Simulation summary

Calculations on OH⁻ attack on an Al(OH)F(H₂O)-OAl(OH)₂(H₂O) cluster representing Al₂O₃ with Al–O bond rupture in aqueous medium (1 M etchant, +3 explicit H2O, hydrolytic cleavage) with ωB97M-V/C-PCM//B3LYP-D4 (remark: this method missed its lab check; the change with temperature is unreliable; the metal has fewer neighbors than in many solids, so may react far more easily than its film; the metal may hold too few waters; ωB97M-V's barriers on metals are below measured ones; forms with a further bridge, which can be much lower, were left out) yield a log10 k (Eyring, per bond, k in s⁻¹, 80 °C, 1 M etchant) of 8.4.